Simulation summary

Compound; System; Theory; Remark; XPS chemical shift of Hf 4f7/2 from the substrate component [eV]
clean monoclinic HfO2(001) slab; "surface Hf atom (bonded to 4 O, and to C of the adsorbate; 0.9 Å below the adsorbate-free surface's top heavy atom) beside intact adsorbed SiMe3(NHSiMe3), coverage = 0.95/nm2"; HSE06 ΔSCF on r2SCAN+rVV10 geometries; "its lab check passed, but had no case like this; the surface is metastable, as it has a lower form; at best metastable, as a reacted form is lower; a bond of the surface opens; less sure for a transition metal in a compound"; 0.27